First-principles data

DFT-LDA gives α-cristobalite silica (remark: doubtful: it includes the strain energy of another functional's geometry) a formation energy of -2.99 eV per atom. Experimentally, SiO2 (P41212) has a formation enthalpy of -909 kJ/mol (α-cristobalite, 298 K).

MACE-MPA-0 (machine-learned potential) gives nitrogen-site sulfur in Hf3CN2 in P-3m1 (1 out of 8) a substitution energy of 2.16 eV.